orthorhombic ZnBe4Te5 in Cmc2_1, #36 by r²SCAN → shear modulus 38 GPa, Young's modulus 93 GPa
orthorhombic VMo2B4 in Immm, #71, (121) face by r²SCAN → work function 4.7 eV
monoclinic HfVO4 in C2/m, #12 by r²SCAN → formation energy -3.1 eV per atom
monoclinic Na2As7Te12 in C2/m, #12, compare: mixture by LDA against the same mixture relaxed again → energy in LDA above the mixture of its competing phases 38 meV per atom